{"compound": "Ni at the coincidence interface of Ru(0001) with O-terminated α-quartz SiO2(0001)", "system": "most stable site, one solute atom per 0.82 nm², matched at 13:4 surface cells, rotated by 13.9°, SiO2 strained by -0.9% and -0.9%", "method": "r2SCAN meta-GGA", "remark": "an idealized interface, with no sites tried inside the SiO2", "shortest Ni-O distance from the solute [Å]": 1.91, "shortest Ni-Ru distance from the solute [Å]": 2.44, "net Bader charge of the Ni solute [e]": 0.97, "Hirshfeld magnetic moment of the nickel solute [μB]": 1.09, "atomic volume of the Ni solute (Voronoi) [Å3]": 11.5}